{"formula": "cubic CrSn4", "sg": "Im-3m", "xc": "HSE06", "bulk modulus [GPa]": 50}
{"formula": "ZrTiNi4Si4", "sg": "Cmmm", "xc": "MACE-MPA-0 (machine-learned potential)", "bulk modulus [GPa]": 171}
{"formula": "Sc2VZnN", "sg": "P4/mmm", "xc": "PET-OMat-S (machine-learned potential)", "bulk modulus [GPa]": 121}
{"formula": "hexagonal Ag2CoSn", "sg": "P63/mmc", "xc": "PBEsol", "bulk modulus [GPa]": 121}
{"formula": "monoclinic Ba2HgO2Cl2", "sg": "C2/m", "xc": "LDA", "bulk modulus [GPa]": 52}
{"formula": "monoclinic NaAlS2", "sg": "C2/c", "xc": "LDA", "remark": "doubtful: it relaxed to a cell whose proportions differ from the given one's by over 8%", "bulk modulus [GPa]": 30}
{"formula": "monoclinic Mg2SnPbS2Se2", "sg": "Cm", "xc": "PBEsol", "bulk modulus [GPa]": 60}
{"formula": "cubic MnCoNiZn", "sg": "F-43m", "xc": "PBEsol", "bulk modulus [GPa]": 196}